## clean Ir(111), band of the skeletal bend at N bonded to two C and two Ir (mixed with the rock of CH3 bonded to N; the highest in wavenumber of 3 such; one mode per cell) at the reacting site before the step NMe2* + H* → HNMe2 (earlier: HNMe2 dissociates at a bond to H), A_cell = 1.0 nm²
rev-vdW-DF2 results
remark: not checked against measurements
infrared intensity (per cell, field normal to the surface): 0.0 km/mol

## amorphous InGaZnO4 with 6.9 OH/nm², band of the symmetric Si-O stretch of O bonded to Ga and Si (mixed with the Ga-O stretch of O bonded to Ga and Si; one mode per cell) at the reacting site after the step O-H* + O-Si(SiCl3)Cl2* → (O)2Si(SiCl3)Cl* + HCl (earlier: Si2Cl6 binds at O-H and loses Cl as HCl; SiCl3 = trichlorosilyl), A_cell = 1.2 nm²
PBEsol results
remark: not checked against measurements; one small patch, and a learned potential made the glass; another conformer than in r2SCAN+rVV10; a dipole slope is far from the other methods'; the product may have lower forms; rough, from few k-points
infrared intensity (per cell, summed over both in-plane directions): 430 km/mol

## β-Si3N4(0001) surface terminated with 6.0 NH2 and 6.0 NH per nm², band of the antisymmetric N-H stretch of weakly hydrogen-bonded NH2 bonded to Hf and Si (the lower in wavenumber of 2 such; one mode per cell) at the reacting site after the step N-H* + N-Hf(NH2)3* → (N)2Hf(NH2)2* + NH3 (earlier: HfCl4 binds at N-H and loses Cl as HCl, then NH3 replaces the grafted group's Cl with NH2, releasing HCl (three times)), A_cell = 1.5 nm²
PBEsol results
remark: not checked against measurements; the product may have lower forms; rough, from few k-points
infrared intensity (per cell, summed over both in-plane directions): 32 km/mol

## clean Au(111), band of the symmetric C-H stretch of CH3 bonded to Si (3 modes per cell) at the reacting site after the step SiMe3(NMe2) → SiMe3* + NMe2*, A_cell = 1.2 nm²
PBEsol results
remark: not checked against measurements; the real surface's full reconstruction is left out; the product may have lower forms
infrared intensity (per cell, field normal to the surface): 3.9 km/mol

## otherwise hydrogen-saturated 2×1 germanium (001) surface, band of the wag of H bonded to B and Ge (mixed with the rock of BH2 bonded to two Ge; twist of BH2 bonded to two Ge; one mode per cell) at the reacting site after the step B2H6(g) → BH3* + BH3(g) (at the two atoms of one dimer (bare Ge and bare Ge)), A_cell = 2.6 nm²
PBEsol results
remark: not checked against measurements; the product may have lower forms; rough, from few k-points
infrared intensity (per cell, summed over both in-plane directions): 120 km/mol

## bare Ru(0001), band of the symmetric C-H stretch of CH3 bonded to C (2 modes per cell) at the reacting site after the step SiH3(NiPr2) → SiH3* + NiPr2*, 1.0 nm² cell
rev-vdW-DF2 results
remark: not checked against measurements; the product may have lower forms
infrared intensity (per cell, field normal to the surface): 13 km/mol

## 2×1-reconstructed (100) face of silicon with each row consisting of identically oriented OH–Si–Si–H dimers, band of the rock of CH3 bonded to Si (mixed with the antisymmetric Si-C stretch of CH3 bonded to Si; the 2nd highest in wavenumber of 3 such; 2 modes per cell) at the reacting site after the step O-H* + SiMe3(NMe2) → O-SiMe3* + HNMe2, A_cell = 1.2 nm²
PBEsol results
remark: not checked against measurements; the product may have lower forms
infrared intensity (per cell, field normal to the surface): 0.7 km/mol

## α-cristobalite SiO2(101) slab bearing 4.9 single silanols (≡Si-OH) per square nanometer of surface, band of the Si-O stretch of O bonded to Si and Sn (mixed with the Sn-O stretch of O bonded to Si and Sn; one mode per cell) at the reacting site after the step Sn-O-H* + HfCl4 → Sn-O-HfCl3* + HCl (earlier: SnCl4 binds at O-H and loses Cl as HCl, then H2O replaces the grafted group's Cl with OH, releasing HCl (three times)), A_cell = 1.6 nm²
r2SCAN+rVV10 results
remark: not checked against measurements; the product may have lower forms
infrared intensity (per cell, field normal to the surface): 280 km/mol

## (001) facet of monoclinic HfO2 hydroxylated to 7.6 bridging OH sites per nm², band of the bend of OH bonded to two Hf (the 2nd highest in wavenumber of 3 such; 3 modes per cell) at the reacting site after the step O-H* + O-MoO2Cl* → (O)2MoO2* + HCl (earlier: MoO2Cl2 binds at O-H and loses Cl as HCl), A_cell = 1.1 nm²
rev-vdW-DF2 results
remark: not checked against measurements; the product may have lower forms
infrared intensity (per cell, field normal to the surface): 33 km/mol

## clean Mo(110), band of the C-C stretch of CH bonded to two C and Co (the lower in wavenumber of 2 such; one mode per cell) at the reacting site after the step CoCp(CO)2 → Co(C5H5)(CO)* + CO*, A_cell = 1.1 nm²
rev-vdW-DF2 results
remark: not checked against measurements; the product may have lower forms
infrared intensity (per cell, field normal to the surface): 1.0 km/mol

## (10-10) surface of GaN with one NH2 group bonded to each outermost gallium and one hydrogen atom to each outermost nitrogen, band of the Ga-N stretch of NH bonded to Ga and Hf (mixed with the Ga-N stretch of NH2 bonded to Ga and Hf; one mode per cell) at the reacting site after the step N-H* + HfCl4 → N-HfCl3* + HCl, A_cell = 1.0 nm²
r2SCAN+rVV10 results
remark: not checked against measurements; the product may have lower forms
infrared intensity (per cell, field normal to the surface): 0.8 km/mol

## surface-hydroxylated α-Al2O3(0001) with bridge-bonded OH at an areal density of 15.3 nm⁻², band of the O-H stretch of OH bonded to two Al (one mode per cell) at the reacting site before the step O-SiMe3* + Al2Me6 → O-Al2Me5* + SiMe4 (earlier: SiMe3(NMe2) binds at O-H and loses NMe2 as HNMe2), A_cell = 1.4 nm²
r2SCAN+rVV10 results
remark: not checked against measurements
infrared intensity (per cell, field normal to the surface): 1.1 km/mol

## 4H-SiC(0001), with one OH on each top Si atom, band of the antisymmetric N-C stretch of CH3 bonded to N (mixed with the rock of CH3 bonded to N; 3 modes per cell) at the reacting site after the step O-H* + Hf(NMe2)4 → O-Hf(NMe2)3* + HNMe2, 1.0 nm² cell
rev-vdW-DF2 results
remark: not checked against measurements; an idealized termination; the product may have lower forms
infrared intensity (per cell, field normal to the surface): 18 km/mol

## clean Al(111), band of the bend of CH bonded to two C (the 5th highest in wavenumber of 6 such; 3 modes per cell) at the reacting site after the step RuCp2 → Ru(C5H5)* + C5H5*, A_cell = 1.1 nm²
PBEsol results
remark: not checked against measurements; the product may have lower forms
infrared intensity (per cell, field normal to the surface): 0.6 km/mol